Computed values

2H-aluminum nitride, Be_Al-Ca_Al, charge -1, spin 1/2, about C1 symmetry, nucleus: Be with 4 N at 1.79 to 1.82 Å, part of the defect, 1.79 Å from the atom with the most spin by DD-PBE0 on HSE06 geometries -> A_iso(⁹Be) 4.59 MHz, axial hyperfine constant (A∥ − a_iso)/2 of the ⁹Be nucleus -0.97 MHz, CQ(⁹Be) 0.35 MHz, net spin within the atom's Voronoi cell -0.008 electrons